Task: estimate the DFT (PBE) result for ErCo2P (Pnma).
Answer: volume 14.0 Å³ per atom

Task: estimate the MACE-MPA-0 (machine-learned potential) result for LuAuSn (F-43m) (at 1 GPa) (remark: without LO-TO splitting).
Answer: highest zone-center phonon frequency 143 cm⁻¹

Task: estimate the DFT (PBEsol) result for spinel cadmium aluminum oxide (Fd-3m).
Answer: static dielectric constant 9.4

Task: estimate the DFT (PBE) result for ZrVN2 (P-6m2) (constrained to the ZrTiN2 lattice).
Answer: density of states within about 0.2 eV of the Fermi level 0.671 states/eV per atom

Q: What does DFT (PBE) give for Ba2AlAsSe6 (P4/mmm)?
A: The formation energy is -0.89 eV per atom.

Task: estimate the LAK result for Pd3Fe (C2/m).
Answer: computed band gap 0.00 eV
When Pd3Fe (Pm-3m) is measured, the band gap is 0 eV (a metal, no gap).

Q: What does rVV10 give for Sc2Ge2S5 (P-3m1)?
A: The formation energy is -1.28 eV per atom.

Task: estimate the DFT (PBE) result for CdPb6Se2Te5 (R3m) (constrained to the CdHg6Se2Te5 lattice).
Answer: mean distance to the nearest neighbour 2.933 Å and mean distance from the Pb site to its 4 nearest neighbours 3.037 Å

Task: estimate the DFT (PBEsol) result for Ag2Ga2SeS3 (Cm) (67% unlike-species pairs, P1 ordering).
Answer: volume 21.6 Å³ per atom

Task: estimate the SCAN result for VW3Si8 (Immm) (remark: doubtful: it includes the strain energy of another functional's geometry).
Answer: formation energy -0.29 eV per atom

Task: estimate the HSE06@PBE result for rock-salt rubidium bromide (Fm-3m).
Answer: computed band gap 5.45 eV
In the lab, it shows a band gap of 7.4 eV (rocksalt).

Q: What does DFT (PBEsol) give for CsVBr3 (P63/mmc)?
A: The largest spin moment on one atom is 2.481 μB.
In experiments on it, the ordered moment is 1.87 μB (CsNiCl3 type, for V, neutron diffraction).

Task: estimate the TPSS result for Ge5Se2Te3 (R-3m) (remark: doubtful).
Answer: hole mass (harmonic mean over directions) 0.045 m_e

Task: estimate the SevenNet-l3i5 (machine-learned potential) result for ScInN2 (R-3m).
Answer: bulk modulus 180 GPa

Task: estimate the DFT (PBEsol) result for GeSi3 (P-4m2) (biaxial ε∥ = +2.4%, (100) plane).
Answer: lattice constant c 5.608 Å, density 3.046 g/cm³, mean distance to the nearest neighbour 2.389 Å, shortest distance from Ge to its first shell of neighbours 2.408 Å, longest distance from Ge to its first shell of neighbours 2.435 Å and strain normal to the (100) plane -1.046 %

Task: estimate the DFT (PBE) result for YBi2O4Cl (P4/mmm) (+2.25% [001] uniaxial strain).
Answer: lowest optical phonon at the zone centre (negative if imaginary) 52.19 cm⁻¹, mean electronic relative permittivity 5.382 and long-wavelength refractive index (mean over directions) 2.320